First-principles data

Task: estimate the HSE06 result for interstitial carbon near the interface of nitridated SiO₂ on 4H-polytype SiC(112̄0) (0.9 Å into the 4H-SiC from interface 2, bonded to 1 O at charge +2, bonded to 1 N + 3 Si at charge -2) (remark: one site in one model; not converged with the cell's size; its depth differs with its charge; this method missed its lab check).
Answer: ε(+2/+1) − E_VBM, 4H-SiC 0.42 eV, thermodynamic charge-transition level ε(+2/+1) below the conduction-band minimum of 4H-SiC 2.72 eV, (+2/+1) charge transition level above the VBM of amorphous SiO₂ 3.01 eV and trap level (+2/+1) below EC of a-SiO₂ 4.46 eV